First-principles data

- Al2Fe (space group Fddd, orthorhombic): optB88-vdW (remark: doubtful: it includes the strain energy of another functional's geometry) heat of formation -0.3 eV atom⁻¹; vs expt.: Al2Fe (P-1): formation enthalpy = -18.9 kcal/mol (298 K)